Calculated properties

When the (110) surface of Ga2GeSe (space group I-42d) (6.1 Å film) is calculated with HSE06 hybrid DFT, the surface energy is 0.61 J/m2.
When the (010) AuBiO₂ surface (space group P2₁/m) (film 10.9 angstroms in thickness) is calculated with r2SCAN+D3(BJ), the surface energy is 0.64 J/m2.
When the (110) InNiGe surface (space group F4̄3m) (film 6.3 angstroms in thickness) is calculated with PET-OMat-S (machine-learned potential), the surface energy is 0.83 J/m2.
We ran r2SCAN meta-GGA on the (100) La₂Cu₂O₅ surface (space group C2/m) (film 18.3 angstroms in thickness) and found that its surface energy is 0.61 J/m2.
When the (112̄0) MnFe₃Ni surface (space group R3m) (film 6.1 angstroms in thickness) is calculated with PET-OMat-S (machine-learned potential), the surface energy is 2.51 J/m2.
We ran MEAM (force field) on the (001) Mn₃Co₂ surface (space group C2/c) (film 11.7 angstroms in thickness) and found that its surface energy is 1.73 J/m2.
We ran DFT (PBEsol) on the (11-20) surface of Y4SnC2Bi (space group P-6m2) (9.0 Å film) and found that its surface energy is 1.29 J/m2.
When the (112̄0) ζ-Ti₄N₃ surface (film 7.4 angstroms in thickness) is calculated with DFT (PBEsol), the surface energy is 2.89 J/m2.